ZrMoS4 [P-6m2], +2% biaxial strain in the (0001) plane / GFN1-xTB (tight binding) (remark: doubtful: it relaxed to a cell whose proportions differ from the given one's by over 8%) / energy relative to the unstrained structure: 8.255 meV/atom / mean in-plane stress (negative in compression): 3.251 GPa
Na3Ag2Cl5 [C2/m], +0.75% uniaxial strain along [001] / PET-OMat-S (machine-learned potential) / energy relative to the unstrained structure: 0.116 meV/atom / σ_uniaxial (tensile > 0): 0.223 GPa
filled skutterudite LaFe4P12, +1.5% biaxial strain in the (001) plane / MACE-MPA-0 (machine-learned potential) / energy relative to the unstrained structure: 7.527 meV/atom / mean in-plane stress (negative in compression): 5.525 GPa
2H-CuAlO2, -2.4% biaxial strain in the (0001) plane / r2SCAN meta-GGA / energy relative to the unstrained structure: 14.12 meV/atom / mean in-plane stress (negative in compression): -10.00 GPa
ordered Si0.5Ge0.5 [I-4m2], +1% uniaxial strain along [110] / MACE-MPA-0 (machine-learned potential) / energy relative to the unstrained structure: 0.572 meV/atom / σ_uniaxial (tensile > 0): 0.857 GPa
zircon-type ZrSiO4, -0.75% uniaxial strain along [001] / PET-OMat-S (machine-learned potential) / energy relative to the unstrained structure: 0.690 meV/atom / σ_uniaxial (tensile > 0): -2.648 GPa
AgSn3 [Pm-3m], +3% shear strain between [001] and [110] / SevenNet-0 (machine-learned potential) / energy relative to the unstrained structure: 0.056 meV/atom / shear stress component: 0.025 GPa
InGaNSb [R3m], -1% biaxial strain in the (0001) plane / MACE-MPA-0 (machine-learned potential) / energy relative to the unstrained structure: 1.194 meV/atom / mean in-plane stress (negative in compression): -0.857 GPa